Computed values

| Crystal | Space group | Case | Functional | Remark | Result |
|---|---|---|---|---|---|
| GaAl2As3 | P3m1 | Ge substituting for As (next to 1 Al and 3 Ga), 1 in 12 | HSE06 | doubtful | M_tot per cell 0.000 μ_B; maximum site-projected spin moment 0.000 μ_B |
| MgZrNi2Bi2 | I-42d | (110) face, 8.7 Å slab | r²SCAN | - | average nearest-neighbour interatomic distance 2.584 Å; vertical distance between the film's topmost and bottommost nuclei 7.053 Å; separation of the closest pair of atoms 2.431 Å |
| CdI2 | P-3m1 | Se(I) defect (site 2 of 5), 1 of 30 replaced | rVV10 | - | M_tot per cell 1 μ_B; maximum site-projected spin moment 0.453 μ_B |
| La4Cu4O4SSe3 | P4mm | neutral O vacancy, 32-atom cell | r²SCAN | - | average outward breathing displacement of the defect's nearest neighbours 0.061 Å; largest displacement magnitude among host-lattice atoms 0.067 Å |
| CoNi2Zn | R-3m | (11-20) surface, 6.3 Å film | HSE06 | doubtful: the run may have ended in a false, metastable or unconverged electronic or spin state | E_vac − EF 4.04 eV |
| PdZn8 | I4/mmm | Li(Zn) defect (next to 2 Pd and 10 Zn), 1 of 24 replaced | HSE06 | - | near-Fermi-level density of states (DOS, window half-width ≈ 0.4 eV) 0.201 states/eV per atom |
| LiOH | P4/nmm | neutral V(H) defect, supercell size: 24 atoms, reference: pure elements | MACE-MPA-0 (machine-learned potential) | doubtful: it includes the strain energy of another functional's geometry | ΔEf 3.26 eV |
| LiMnO2 | Fddd | neutral O(i) defect, simulation box of 32 atoms | WC | - | M_tot per cell 0.000 μ_B; maximum site-projected spin moment 3.487 μ_B |
| Sc6Ni3PtCu6 | P-6 | - | GGA-PBEsol | - | near-Fermi-level density of states (DOS, window half-width ≈ 0.4 eV) 0.708 states/eV per atom; mixing energy relative to Sc3Ni2Cu3 and Sc3Pt2Cu3 in the P-62m structure 4.758 meV per atom |
| Zr3AlC2 MAX phase | P63/mmc | Ru substituting for Al, 1 in 6 | r²SCAN | - | near-Fermi-level density of states (DOS, window half-width ≈ 0.4 eV) 0.338 states/eV per atom |
| β-cristobalite SiO2 | I-42d | Bi substituting for Si, 25% Bi | GGA-PBEsol | - | M_tot per cell 1 μ_B; maximum site-projected spin moment 0.265 μ_B |
| Mn2FePt3Ni6 | P4/mmm | Cu(Ni) defect (next to 4 Mn, 4 Ni and 4 Pt), 1 of 24 replaced | r²SCAN | - | near-Fermi-level density of states (DOS, window half-width ≈ 0.4 eV) 0.538 states/eV per atom; spin polarization near the Fermi level -35.26 %; M_tot per cell 61.88 μ_B; maximum site-projected spin moment 3.749 μ_B |
| VPt8 | I4/mmm | (110) surface, 5.9 Å film | r²SCAN | - | near-Fermi-level density of states (DOS, window half-width ≈ 0.2 eV) 0.871 states/eV per atom |
| VNi2Ga | I4/mmm | - | GGA-PBEsol | - | bulk modulus B 206 GPa |
| Cd2ZnTe3 | Cc | I(Te) defect (site 2 of 3), 1 of 18 replaced | GGA-PBEsol | doubtful | ΔE_sub 0.57 eV |
| Sc6SiSe5 | - | (010)-oriented slab, ~12 Å slab cut parallel to {110} of the cubic parent structure, with Fe occupying the outermost Sc sites | GGA-PBEsol | - | near-Fermi-level density of states (DOS, window half-width ≈ 0.2 eV) 0.446 states/eV per atom; spin polarization near the Fermi level -65.21 %; maximum site-projected spin moment 2.698 μ_B |
| BaMnFeAs2 | I-4m2 | - | r²SCAN+rVV10 | - | near-Fermi-level density of states (DOS, window half-width ≈ 0.2 eV) 0.689 states/eV per atom; spin polarization near the Fermi level -28.52 %; maximum site-projected spin moment 3.905 μ_B |
| Ti4Ni5Ag3Al4 | P-43m | - | r²SCAN | doubtful | mixing energy relative to TiAg2Al and TiNi2Al in the Fm-3m structure 61.81 meV per atom |
| YCoGa | P31m | Al(Ga) defect, 1 of 9 replaced | r²SCAN | doubtful: the cells may differ in a second way, such as a distortion that only some of them made, so their differences needn't come from the stated change | near-Fermi-level density of states (DOS, window half-width ≈ 0.4 eV) 0.758 states/eV per atom |
| BN | F-43m | Cr(B) defect, 1 of 27 replaced | LDA+U | - | M_tot per cell 3 μ_B; maximum site-projected spin moment 2.696 μ_B |
| Na3GaI4 | I4/mmm | - | MACE-MPA-0 (machine-learned potential) | without LO-TO splitting | ω_max(Γ) 108 cm^-1 |
| β-BiTaO4 | - | Sb(Bi) defect (site 2 of 2), 1 of 4 replaced | LDA | doubtful: it includes the strain energy of another functional's geometry | ΔE_sub 0.36 eV |
| P4N6O | Pnnm | (010) face, 3.4 Å slab | TASK | - | electron affinity 4.31 eV |
| Sc3Ni8Sn | Cm | neutral V(Ni) defect (site 1 of 4), supercell size: 36 atoms, reference: pure elements | GGA-PBEsol | - | ΔEf 1.50 eV |